First-principles data

crystal & system & functional & remark & Ir-O distance at the transition state (a bond that the reaction forms) [Å] & Ir-O distance at the transition state (a bond that the reaction breaks, shorter of two) [Å] & Ir-O distance at the transition state (a bond that the reaction breaks, longer of two) [Å] & lower bound on the transition state's imaginary frequency [cm-1] \\
\hline
Ir(111) with 3.9 O per nm² on its terrace & etch step *IrO2 + *O → IrO3(g) (the Ir is an adatom, and takes O from the terrace), 1.02 nm² cell & r²SCAN+rVV10 & its electronic state is in doubt & 2.27 & 2.00 & 2.44 & 232 \\